{"formula": "Al₃Ni₂La", "sg": "Cmcm, orthorhombic", "xc": "r²SCAN", "density [g/cm³]": 5.56, "energy above competing phases [meV/atom]": -22, "cohesive energy [eV/atom]": 4.66, "states at Fermi level [per eV per atom]": 0.42}
{"formula": "NbTi₂Si₂", "sg": "P4/mbm, tetragonal", "xc": "r²SCAN", "bulk modulus [GPa]": 167}
{"formula": "(131) IrSrAs₂ surface", "sg": "Cmcm, orthorhombic", "xc": "r²SCAN", "work function [eV]": 3.84}
{"formula": "PTeS₃", "sg": "P2₁/m, monoclinic", "xc": "r²SCAN+rVV10, with independent particles", "film's extinction coefficient k at 193 nm": 1.59, "film's refractive index n at 193 nm": 1.75}
{"formula": "CaLa4Mo2O12", "sg": "C2/m", "xc": "r²SCAN+U", "density [g/cm³]": 5.65, "energy above competing phases [meV/atom]": 25}
{"formula": "GaBaF₅", "sg": "P2₁2₁2₁, orthorhombic", "xc": "r²SCAN", "shear modulus [GPa]": 26, "Young's modulus [GPa]": 66}
{"formula": "SnZrO₄", "sg": "Cmmm, orthorhombic", "xc": "HSEsol", "calculated least direct gap [eV]": 4.00, "density [g/cm³]": 6.22, "energy above competing phases [meV/atom]": 48}
{"formula": "GaAgPd₂", "sg": "P4/mmm, tetragonal", "xc": "linear response in r²SCAN", "electron-phonon coupling λ in r2SCAN": 0.20}